r2SCAN + SOC run on orthorhombic LiH6I (Immm, orthorhombic) finished: valence spin splitting = 0.00 meV, valence spin splitting coefficient α = 0.00 eV Å, conduction spin splitting = 0.00 meV, conduction spin splitting coefficient α = 0.00 eV Å